Calculated properties

orthorhombic Sc3Fe2Ge3 (Cmcm) was studied in r²SCAN, where its elastic constant C11 equals 165 GPa, its elastic constant C12 equals 109 GPa, its elastic constant C13 equals 56.7 GPa, its elastic constant C22 equals 139 GPa, its elastic constant C23 equals 41.1 GPa and its elastic constant C33 equals 207 GPa.
tetragonal BiAuOTe (P4/nmm) was studied in r²SCAN, where its elastic constant C11 equals 139 GPa, its elastic constant C12 equals 62.8 GPa, its elastic constant C13 equals 52.8 GPa, its elastic constant C33 equals 103 GPa, its elastic constant C44 equals 27.7 GPa and its elastic constant C66 equals 43.4 GPa.
Within r²SCAN, tetragonal BaNiSe2 (P4/nmm) is found to have an elastic constant C11 of 69.8 GPa, an elastic constant C12 of 43.9 GPa, an elastic constant C13 of 17.8 GPa, an elastic constant C33 of 96.3 GPa, an elastic constant C44 of 16.7 GPa and an elastic constant C66 of 39.7 GPa.
barite-type cesium perchlorate was studied in r²SCAN, where its elastic constant C11 equals 24.9 GPa, its elastic constant C12 equals 16.7 GPa, its elastic constant C13 equals 8.2 GPa, its elastic constant C22 equals 20.8 GPa, its elastic constant C23 equals 9.1 GPa and its elastic constant C33 equals 24.3 GPa.
Ag3FeV2O8 (C2/c) was studied in r2SCAN+U, where its elastic constant C11 equals 159 GPa, its elastic constant C12 equals 86.4 GPa, its elastic constant C13 equals 79.1 GPa, its elastic constant C22 equals 137 GPa, its elastic constant C23 equals 89.5 GPa and its elastic constant C33 equals 121 GPa.
Within r2SCAN+U, orthorhombic Sr2Fe2O5 (Fmmm) is found to have an elastic constant C11 of 196 GPa, an elastic constant C12 of 70.4 GPa, an elastic constant C13 of 95.1 GPa, an elastic constant C22 of 165 GPa, an elastic constant C23 of 107 GPa and an elastic constant C33 of 203 GPa.
tetragonal SrCa3Sn12 (P4/mmm) was studied in r²SCAN, where its elastic constant C11 equals 78.9 GPa, its elastic constant C12 equals 33.5 GPa, its elastic constant C13 equals 33.2 GPa, its elastic constant C33 equals 78.3 GPa, its elastic constant C44 equals 28.8 GPa and its elastic constant C66 equals 29.4 GPa.
Within r2SCAN+rVV10, monoclinic C8H8Cl2CuN4O8 (C2/c) is found to have an elastic constant C11 of 39.2 GPa, an elastic constant C12 of 13.8 GPa, an elastic constant C13 of 20.4 GPa, an elastic constant C22 of 65.3 GPa, an elastic constant C23 of 46.6 GPa and an elastic constant C33 of 70.1 GPa.